First-principles data

r2SCAN meta-GGA predicts that LaCuO3 (R-3c) (+1.2% uniaxial strain along [0001]) has a mean lateral strain ε_lat of -0.382 %.

PET-OMat-S (machine-learned potential) predicts that ordered Cs1.5Rb0.5Te (P-4m2) (-1.5% biaxial strain in the (001) plane) has a mean atomic volume of 58.0 Å^3/atom.